Computed values

With DFT-r2SCAN, we obtain for Nb3InB2 in P63/mmc a L* of 74, a colour parameter a* of 1, a CIELAB b* of -2 and a CIE 1976 a,b chroma of 2.